compound & system & theory & remark & result \\
\hline
K on Ta's site in amorphous Ru37Ta37N26 & mean over sites & RPBE on r²SCAN geometries & not checked against measurements; a learned potential made the glass; only 2 sites gave a value & substitutional formation energy referenced to bulk K and bulk Ta 3.47 eV \\
thermal atomic layer deposition of rhodium on Rh(211) with (EtCp)Rh(CHD) followed by O3 and then H2 & doses: 10 Pa for 2 s then 100 Pa for 10 s then 100 Pa for 10 s, with 5 s purges, chd: 1,3-cyclohexadiene & a mean-field microkinetic model on RPBE//rev-vdW-DF2 (worse than guessing on published processes) & this model missed its lab check; every site acts as a step edge in the model; the precursor already loosens a ligand as it lands; the model has no sink for the precursor's carbon, so any that stays limits growth; saturation is unsure, as dense layers rebuild the surface; near this end, growth that counts as self-limited may still rise with the dose & T_low of the atomic layer deposition window, scanned from 50 to 400 °C 100 °C \\
reaction Al(C2H5)3* → Al(C2H5)2* + C2H5* on Al-terminated γ-TiAl(110) precovered with 2.9 CH3CH(CH3)O per nm² & in-plane cell area 1.37 nm² & harmonic transition-state theory on RPBE//rev-vdW-DF2 & the saddle has no imaginary mode on a rigid slab; any barrier to entering the layer is left out; may be too fast, as any rise to the separated fragments isn't counted & common logarithm of the reaction probability per surface collision from the gas phase at 300 °C, layer blocking not included -20.4 \\
β-Si3N4(0001) surface with 6.0 F atoms and 6.0 NH groups per nm² & etch step (*N)2SiF2 + HF(g) + H2O(g) → (*N)SiF3 + *NH + H2O(g) (HF breaking the Si-N back bond, with H2O as the proton's relay; once the site has reacted with 1 HF; the site also has a dative bond to *NH2), simulation cell of 1.50 nm² & r²SCAN+rVV10 & other bonds change too & Si–F distance of the newly created bond at the product geometry 1.59 angstrom; N–H distance of the newly created bond at the product geometry 1.01 angstrom \\